Calculated properties

vdW-DF-cx predicts that substitutional Pb on the Al site (site 2 of 4) in Al$_4$GaPSb$_4$ [R3m] (1 in 16) (remark: doubtful: the moment doesn't fit the electron count, so bands are partly filled on this k-mesh) has a net μ$_{spin}$ per cell of 0.550 Bohr magnetons and a highest spin magnetic moment among all atomic sites of 0.096 Bohr magnetons.

HSE predicts that the Al$_2$NP(11-20) surface [R3m] (5.2 Å film) has an ionization energy of 5.74 eV.